Computed values

Crystal	Theory	Remark	Thermochemical threshold at 0 K [eV]
gas-phase ion-pair formation e⁻ + SnMe2I → SnMe2⁺ + I⁻ + e⁻	PBE0-D3(BJ)//ωB97X-D3(BJ)	not checked against measurements	6.57